## SrSi2 [P63/mmc]
PBEsol+D3(BJ) results
remark: doubtful: it includes the strain energy of another functional's geometry
energy relative to the I41/amd phase: 46.42 meV atom⁻¹

## LuVO4 [P2/c]
GGA-PBEsol results
energy relative to the I41/amd phase: 75.83 meV atom⁻¹

## YVO4 [P4/nbm]
HSE12 results
remark: doubtful: it includes the strain energy of another functional's geometry
energy relative to the I41/amd phase: 101.3 meV atom⁻¹

## LaVO4 [I41/a], starting from the I41/a structure
BEEF-vdW results
energy relative to the I41/amd phase: 37.54 meV atom⁻¹

## ScVO4 [P2/c]
LDA+U results
remark: doubtful: it includes the strain energy of another functional's geometry
energy relative to the I41/amd phase: -29.63 meV atom⁻¹